| compound | symmetry | theory | reflectance (450 nm) [%] | reflectance (550 nm) [%] | reflectance (633 nm) [%] | reflectance (650 nm) [%] |
|---|---|---|---|---|---|---|
| Ag1 O2 Tl1 | R-3m, no. 166 | r²SCAN | 22 | 22 | 21 | 21 |
| Ga3 Pd1 Zr2 | Cm, no. 8 | r²SCAN | 47 | 46 | 49 | 50 |
| CaRh3GeSi | P-6m2 | r²SCAN | 50 | 67 | 63 | 63 |
| Bi1 Mg3 Y4 | R-3m, no. 166 | r²SCAN | 52 | 53 | 58 | 59 |
| Ni3 Te4 | C2/m, no. 12 | r²SCAN | 46 | 61 | 68 | 69 |
| Pd9 Te2 Zr1 | P4/mmm, no. 123 | r²SCAN | 53 | 57 | 52 | 52 |
| In1 Pd12 Zn3 | P4/mmm, no. 123 | r²SCAN | 59 | 63 | 63 | 63 |
| Co4 In1 Mg1 | F-43m, no. 216 | r²SCAN | 55 | 63 | 70 | 71 |
| Bi1 Sb1 Sr1 | P2<sub>1</sub>/m, no. 11 | r2SCAN+rVV10 | 50 | 54 | 58 | 58 |
| Ga1 Ir1 Sr1 | P-6m2, no. 187 | r²SCAN | 54 | 54 | 53 | 53 |
| MgRh3B | Imm2 | r²SCAN | 61 | 64 | 63 | 64 |
| Ir9 Ti2 Zn1 | P4/mmm, no. 123 | r²SCAN | 66 | 63 | 59 | 58 |
| Ca3CuIn3Si2 | P-62m | r²SCAN | 55 | 62 | 58 | 56 |
| Ir2 Sc1 Zr3 | Pmc2<sub>1</sub>, no. 26 | r²SCAN | 44 | 46 | 49 | 50 |
| Ba1 Ge2 Pd1 Zn1 | I-4m2, no. 119 | r²SCAN | 52 | 48 | 47 | 46 |
| Eu1 Hf1 Rh2 | P4/mmm, no. 123 | r²SCAN | 44 | 46 | 53 | 55 |
| YTh2P3 | Immm | r²SCAN | 31 | 25 | 20 | 18 |
| Nb2 Pt1 S2 Se4 | C2/m, no. 12 | r2SCAN+rVV10 | 38 | 37 | 36 | 35 |
| Al1 Ir2 La1 Zr1 | I-4m2, no. 119 | r²SCAN | 48 | 49 | 45 | 45 |
| ordered BaGe<sub>0.5</sub>Si<sub>0.5</sub> | Amm2, no. 38 | r²SCAN | 42 | 38 | 39 | 40 |
| La2Pt5Zn3 | Ibam | r²SCAN | 52 | 53 | 54 | 54 |
| PtAuGa | Imm2 | r²SCAN | 55 | 56 | 60 | 60 |
| Ge3 Sb3 Sc10 | P-62m, no. 189 | r²SCAN | 41 | 45 | 47 | 47 |
| BaMgIrIn2 | P4/mmm | r²SCAN | 50 | 47 | 45 | 45 |
| Ca1 F1 Se2 Sn1 | P4/nmm, no. 129 | r2SCAN+rVV10 | 27 | 15 | 16 | 17 |
| YMg4Rh | Pmma | r²SCAN | 54 | 61 | 63 | 64 |
| Cd2 Gd1 Yb1 | Fm-3m, no. 225 | r²SCAN | 50 | 53 | 49 | 49 |
| Mg2Pd5Sb | Pbam | r²SCAN | 55 | 61 | 62 | 62 |
| Al5 Ba1 La4 | P4/mmm, no. 123 | r²SCAN | 65 | 60 | 59 | 60 |
| Sc1 Te1 | P6<sub>3</sub>/mmc, no. 194 | r²SCAN | 21 | 18 | 42 | 49 |
| Zr2PdGe2 | P4/mbm | r²SCAN | 44 | 45 | 46 | 47 |
| La1 N6 Ti4 | Cmcm, no. 63 | r²SCAN | 41 | 36 | 31 | 30 |